DFT results

AuGe63 (No. 215) was studied in r2SCAN, where its bulk modulus K equals 70 GPa.
Within r2SCAN+rVV10, NaSn3Se4 (No. 139) is found to have a bulk modulus K of 55 GPa.
The (111) facet of Zr8ON2 (No. 12) was studied in r2SCAN, where its work function equals 3.20 eV.
CuHg2AlTe4 (No. 31) was studied in r2SCAN, where its volume per atom equals 31.2 Å³/atom.
Within r2SCAN, Mg2CuAl (No. 63) is found to have a volume per atom of 17.3 Å³/atom.
Within r2SCAN, the (10-10) surface of Pt3Be2 (P-3m1) is found to have a work function of 4.90 eV.
Within r2SCAN, CaZrNi2As2 (No. 164) is found to have a bulk modulus K of 109 GPa.
The (0001) facet of Zr5Ge3 (No. 193) was studied in r2SCAN (remark: on the Zr side of (0001), next to Zr), where its adsorption energy ΔE_ads of H2O dissociated into neighboring fragments, calculated with r2SCAN equals -3.87 eV.
Y2NiGaGe5 (No. 38) was studied in r2SCAN, where its shear modulus equals 56 GPa and its Young's modulus equals 138 GPa.
Within r2SCAN, Ti2FeCoSb2 (No. 160) is found to have a formation energy of -0.48 eV/atom.
BaCuS3 (No. 14) was studied in r2SCAN, where its bulk modulus K equals 43 GPa.
Interstitial Be in LuTa3O9 (P21/m) was studied in the study of a defect (r2SCAN, against HSE06's band edges, with one trapped carrier's self-interaction removed), where its mid-gap defect formation energy in the most favourable chemical-potential limit equals -2.51 eV and its ΔEf of the interstitial (EF at mid-gap, μ of the pure element) equals -4.18 eV.
Within r2SCAN, Ca4Ag3Sn (No. 166) is found to have a volume per atom of 25.8 Å³/atom.
The (20-23) facet of MoSn2 (No. 180) was studied in r2SCAN, where its specific surface energy equals 1.20 J m-2.
Within r2SCAN, GeV4Te8 (No. 216) is found to have a magnetic moment per atom of 0.58 Bohr magnetons per atom.
Within r2SCAN, a neutral missing Zn atom (v(Zn)) in AgZn2Al2 (No. 166) (μ_Zn at the Zn-rich limit) is found to have a defect formation energy of 0.48 eV.
Within r2SCAN, Co7InN2 (No. 225) is found to have a formation energy of 0.06 eV/atom.
Within r2SCAN, the (011) facet of La16MnO16Se3S8 (No. 42) is found to have a specific surface energy of 0.68 J m-2.
The (001) facet of Pd5Se4 (No. 14) was studied in r2SCAN, where its work function equals 5.31 eV.
Sc3MoO6 (No. 148) was studied in r2SCAN+U, where its largest atom-resolved magnetic moment equals 1.74 μ_B, its magnetization equals 0.00 T and its ferromagnetic stabilization energy relative to the lowest competing magnetic order equals -2 meV per magnetic atom.
La2ReO5 (No. 87) was studied in r2SCAN, where its density equals 7.49 g/cc, its energy above the lowest-energy combination of other phases equals -48 meV per atom and its cohesive energy per atom equals 6.77 eV/atom.
Within HSE06, SrAlSiH (P3m1) is found to have a computed smallest direct band-gap energy Eg,dir of 1.73 eV.
Cu2MoBr6 (No. 12) was studied in r2SCAN+rVV10, where its bulk modulus K equals 24 GPa.
Mn7GaN (No. 99) was studied in r2SCAN, where its volume per atom equals 13.5 Å³/atom.
The (10-11) facet of Mg3BiSb (No. 156) was studied in r2SCAN+rVV10, where its specific surface energy equals 0.50 J m-2.
Within r2SCAN, PdCd3 (No. 139) is found to have a formation energy of -0.25 eV/atom.
Within r2SCAN, the (10-14) facet of BaGaGe (No. 194) is found to have a H2O adsorption energy ΔE_ads in the molecular state from r2SCAN of -0.79 eV.
Within band alignment in G0W0 (on r2SCAN's bands), the (100) facet of ordered Mg0.75Cd0.25Te (No. 115) is found to have an IP (G0W0) of 6.96 eV and a depth of the G0W0 conduction band minimum below the vacuum level at the most stable surface of 3.57 eV.
Ca2GaGeN (No. 11) was studied in r2SCAN+rVV10, where its magnetic moment per atom equals 0.00 Bohr magnetons per atom.
The (10-11) surface of Ta8Sn (R-3) was studied in r2SCAN (remark: on the Ta side of (10−11), with the saddle 0.74 eV below the gas), where its kinetic barrier to dissociative adsorption of H2O gas with the r2SCAN meta-GGA equals 0.00 eV.
Sr4BiOsV6O22 (No. 1) was studied in HSE06, where its computed band-gap energy equals 1.35 eV.
Within an optimally tuned hybrid with spin-orbit coupling, ordered Mg0.2Zn0.8S (No. 156) is found to have a computed band-gap energy of 4.49 eV.